DFT results

## cubic strontium fluoride
diffusion Monte Carlo on cohesion (with LDA's fixed nodes, against r2SCAN) results
DMC correction to the cohesive energy: 0.01 eV per atom

## Zr5Ga2N3 (10-11) (R-3m)
r2SCAN results
surface energy γ: 1.82 J/m^2

## Ga6Co5Mn (Immm)
r2SCAN results
calculated density: 8.82 g cm⁻³
energy relative to competing phases: 42 meV atom⁻¹
atomization energy per atom: 3.83 eV per atom
D(EF): 0.31 per eV per atom

## Th2C2Te (C2/c)
r2SCAN results
bulk modulus B: 91 GPa

## PtCo2V (R-3m)
r2SCAN results
highest magnetic moment on any atom: 1.65 μ_B
saturation magnetization: 0.26 T
abs(P(EF)): 57 %

## Ca7ZrB6O18 (R-3)
HSE06 results
calculated energy gap: 6.19 eV

## Fe3MnSi4 (R3)
r2SCAN results
highest magnetic moment on any atom: 2.23 μ_B
saturation magnetization: 0.68 T
abs(P(EF)): 80 %
energy by which FM order is favored over the best competing order: 11.8 meV per magnetic atom

## Cu2LiSbS4 (I-4)
r2SCAN+rVV10 results
calculated density: 4.06 g cm⁻³
energy relative to competing phases: 23 meV atom⁻¹
atomization energy per atom: 3.65 eV per atom

## cubic potassium antimonide, ion: K, by: vacancy, directions: 1
a learned potential (on structures that it relaxed and DFT didn't) results
ML-potential V_K hopping barrier E_mig for the easiest percolating pathway: 0.13 eV

## Co2YB6 (Immm)
r2SCAN results
shear modulus: 150.8 GPa
modulus of elasticity: 374 GPa

## ScTlSe2 (R-3m)
r2SCAN+rVV10 results
bulk modulus B: 51 GPa

## NiLi2P2O7 (P21)
r2SCAN+U results
enthalpy of formation: -2.38 eV per atom